Calculated properties

When InCr$_2$Ti$_3$N$_4$ (P6$_3$/mmc, hexagonal) is calculated with r2SCAN meta-GGA, the site magnetic moment (max.) is 1.93 Bohr magnetons, the saturation magnetic polarisation J$_s$ is 0.00 T, the abs(P(E$_F$)) is 0.00 % and the FM stabilisation energy against the most favourable competing order is -38 meV per magnetic atom.
When Hf$_5$MnGa$_3$ (P6$_3$/mcm, hexagonal) is calculated with r2SCAN meta-GGA (remark: the magnetic order is undecided), the site magnetic moment (max.) is 0.55 Bohr magnetons, the saturation magnetic polarisation J$_s$ is 0.01 T, the abs(P(E$_F$)) is 7 % and the FM stabilisation energy against the most favourable competing order is 0.0 meV per magnetic atom.